First-principles data

1. As_Ga near the HfO2/GaAs(110) interface, 1.1 Å into the GaAs from interface 2, the lower (110) face of GaAs against HfO2, at a site bonded to 3 As + 1 O: DFT-HSE06 (remark: one site in one model; a metastable level; includes a wider rearrangement of the stack; the defect moves or rebonds away from this site; not converged with the cell's size; this method missed its lab check) thermodynamic charge transition level ε(-1/-2) referenced to the GaAs valence band maximum 0.61 eV, trap depth below the GaAs conduction band edge, -1/-2 transition 0.64 eV, (-1/-2) charge transition level above the a-HfO2 VBM 3.72 eV, (-1/-2) charge transition level below the CBM of amorphous HfO2 1.83 eV
2. an O vacancy with added 2 H near the interface of Al2O3 on Ga-terminated GaAs(001), 0.1 Å into the amorphous Al2O3 from interface 1, the upper cation-terminated (001) face of GaAs against Al2O3: DFT-HSE06 (remark: one site in one model; a metastable level; includes a wider rearrangement of the stack; this method missed its lab check) thermodynamic charge transition level ε(+1/0) referenced to the GaAs valence band maximum 0.15 eV, thermodynamic charge transition level ε(-1/-2) referenced to the GaAs valence band maximum 0.77 eV